First-principles data

PBE0-D3(BJ)/SMD//B3LYP-D4 predicts that hydrolysis of the Si–N bond in the silicon nitride cluster model Si(NHSiH3)2F-NHSiH3 by water in aqueous solution (3 additional explicit water molecules, pure water, associative mechanism) (remark: this method missed its lab check) has a Gibbs energy of the product complex relative to the separated reactants (25 °C) of -18.7 kJ/mol.
rev-vdW-DF2 predicts that C2H5* on Si/Ti-terminated Ti5Si3(0001) (remark: this method missed its lab check; the program warned about an electronic state) has a formation energy (against CH4(g) and H2(g)) of -0.22 eV.
detailed balance with unit sticking on r2SCAN+rVV10//rev-vdW-DF2 predicts that C2H2* on Ni/Si-terminated NiSi(111) (remark: the same calculation in rev-vdW-DF2 missed its lab check on binding energies) has a log10 of the desorption rate constant in s⁻¹ (200 °C) of -15.7, a log10 of the desorption rate constant in s⁻¹ (300 °C) of -9.9 and a log10 of the desorption rate constant in s⁻¹ (400 °C) of -5.9.
rev-vdW-DF2 gives Te-substitutional W in freestanding ML 2H-WTe2 a most stable charge with Fermi level in mid gap of 0.00 e.
ωB97M-V//r2SCAN+rVV10 gives the etch step (*Ge)2(*SiF)GeF + HF(g) → (*Ge)2GeF2 + *SiHF (HF breaking the Ge-Si dimer bond) on Si0.5Ge0.5(100) (2×1) reconstruction with one F on each atom of the dimers (1.22 nm² slab cell) (remark: r2SCAN+rVV10 missed its lab check on barriers; one random arrangement of the alloy) an activation barrier (from the adsorbed state) of 1.73 eV, a transition-state energy (relative to the separated reactants) of 1.29 eV and a reverse barrier of 2.22 eV.
harmonic transition-state theory on optB88-vdW//rev-vdW-DF2 gives the reaction SiCl* + H* → HCl* + Si* on Si-terminated tetragonal MoSi2(112) precovered with 14.5 O per nm² (1.24 nm² cell) (remark: the same calculation in rev-vdW-DF2 missed its lab check on clean surfaces' barriers; the surface itself rearranges; the layer rearranges into a higher form than its reference, and a lower one may exist; the layer has a lower arrangement that the search missed; the barrier may be too high, as the path starts above the reactants' lowest state; may include a further rebuilding of the surface) a log10 of the forward rate constant in s⁻¹ (200 °C, per site at unit coverages) of -28.8, a log10 of the forward rate constant in s⁻¹ (300 °C, per site at unit coverages) of -21.5, a log10 of the forward rate constant in s⁻¹ (400 °C, per site at unit coverages) of -16.3 and a log10 of the backward rate constant in s⁻¹ (300 °C, per site at unit coverages) of 1.9.
detailed balance with unit sticking on optB88-vdW//rev-vdW-DF2 predicts that Mo(C6H6)2 on Mo(110) (remark: the same calculation in rev-vdW-DF2 missed its lab check on binding energies) has a log10 of the desorption rate constant in s⁻¹ (200 °C) of -4.1, a log10 of the desorption rate constant in s⁻¹ (300 °C) of -0.6 and a log10 of the desorption rate constant in s⁻¹ (400 °C) of 1.8.
r2SCAN+rVV10 predicts that the reaction Si-CH3 + HCl → Si-Cl + CH4 of one molecule with one Si-CH3 bond in hydrogenated amorphous SiCN with 39 atomic percent hydrogen (simulated as Si36N22C28H54) (one representative site: d(Si–C) = 1.87 Å, attacked Si neighbors 4 C, leaving C neighbors 3 H + 1 Si, ∠Si–C–X = 111°, 111°, 112° from this bond) (remark: the glass is a bond-switching model) has a zero-point correction to the energy of the molecule beside the bond before it reacts (relative to the free gas and the empty glass) of 0.05 eV and a zero-point correction to the reaction energy (from the free gas and the empty glass, with the by-product removed to the gas) of 0.08 eV.